Simulation summary

YSc2Hf3CN5 (space group Cm) by PET-OMAD-S (machine-learned potential) → ΔHf -1.9 eV/atom
ordered Al0.25In0.25Ga0.5P0.75Sb0.25 (space group Pm) by r2SCAN → ΔHf -0.4 eV/atom
Mg2Sn2GeO8 (space group C2/m) by PBEsol → hole effective mass (harmonic mean over directions) 2.750 m₀, Hill shear modulus 43.14 GPa, E_VRH 113.0 GPa, νH 0.309, polycrystalline longitudinal elastic wave velocity vl 5.439 km/s
intermetallic Zr3Sn(111) (space group Pm-3m), 12.7-Å-thick slab by r²SCAN+SOC → electron work function 4.1 eV
ordered CdS0.6Se0.4 (space group Immm) by PBEsol → mean density of states in a window of roughly ±0.4 eV centred on EF 0.248 states/eV per atom
Fe5Pt4 (space group I4/mmm) by PET-OMat-S (machine-learned potential) → C44 200.0 GPa, νH 0.324, polycrystalline longitudinal elastic wave velocity vl 6.011 km/s, transverse sound velocity vt of the polycrystalline aggregate 3.066 km/s, Debye temperature (elastic) 439.7 K
intermetallic MgLaRh4 (space group F-43m), neutral V(Rh) center, supercell of 24 atoms by r2SCAN → mean radial shift ⟨Δr⟩ of the defect's first neighbours (negative if inward) 0.037 Å, maximum displacement of a host atom from its unrelaxed position 0.168 Å
intermetallic Hf2RhAl3 (space group R-3m) by MACE-MPA-0 (machine-learned potential) → C44 88.37 GPa, νH 0.258
cesium thallium chloride (Cs2TlCl5) (space group I4mm) by PBEsol → C13 8.43 GPa, C33 14.28 GPa, C44 1.65 GPa, νH 0.384, polycrystalline longitudinal elastic wave velocity vl 1.898 km/s, transverse sound velocity vt of the polycrystalline aggregate 0.823 km/s
palladium silver telluride (Pd8AgTe2) (space group C2/m) by LDA → mean density of states in a window of roughly ±0.4 eV centred on EF 0.551 states/eV per atom
K2HOBr(100) (space group P21/m), 19.0-Å-thick slab by r2SCAN → ionization potential 4.7 eV
BaAlSiF (space group P4/nmm), neutral Ba vacancy, 32-atom cell, from the pure elements by vdW-DF2 (remark: doubtful) → E_form 4.2 eV
Ta3Si5C8 (space group Pm), Al substituting for Si (site 4 of 5), 1 in 10 by r2SCAN → mean density of states in a window of roughly ±0.4 eV centred on EF 0.351 states/eV per atom
Zr4NiZn3 (space group P4/mmm), (110) surface, 6.9 Å film by r2SCAN → surface energy γ 1.7 J/m2
zircon GdVO4(100), 10.8-Å-thick slab by HSE12s → magnetization M 1.2 μ_B/atom
zirconium zinc indium carbide (Zr4ZnInC2) (space group P-6m2), Ga(Zn) center, on 1 of 4 sublattice sites by SevenNet-l3i5 (machine-learned potential) → ΔE_sub -0.7 eV
titanium niobium nitride (Ti4NbN4) (space group I4/m), neutral V(Nb) center, supercell of 36 atoms by r²SCAN+SOC → mean density of states in a window of roughly ±0.4 eV centred on EF 0.389 states/eV per atom
BeSnPAs (space group I212121), Pb substituting for Sn, 1 in 10 by r2SCAN → length of lattice vector a 5.515 Å, unit cell dimension b 5.518 Å, c 11.11 Å, avg. dopant–NN distance (4 neighbors) 2.644 Å, change in average atomic volume 0.469 %
Mg3Y2Si3N8 (space group Pm), neutral V(N) center (site 1 of 6), 32-site supercell, all Δμ = 0 relative to the elemental phases by MS-B86bl (remark: doubtful: it includes the strain energy of another functional's geometry) → E_form 2.5 eV
YAgCu (space group I4mm), (110) surface, 7.5 Å film by HSE06 (remark: doubtful: it includes the strain energy of another functional's geometry) → surface energy γ 1.0 J/m2
SrHOBr(010) (space group C2/m), 8.5-Å-thick slab by r2SCAN → ionization potential 6.1 eV
intermetallic Ti3MoRuCo (space group P4mm) by r2SCAN → length of lattice vector a 3.062 Å, c 9.188 Å
intermetallic WIr2In(110) (space group P4/mmm), 4.0-Å-thick slab by HSE06 → electron work function 4.7 eV
Cs3RbTeSSe4 (space group Cm) by r2SCAN → ΔHf -1.0 eV/atom